DFT results

[DFT-r2SCAN] LuPdAs (Pnma, no. 62): density of states within about 0.4 eV of the Fermi level = 0.098 states/eV per atom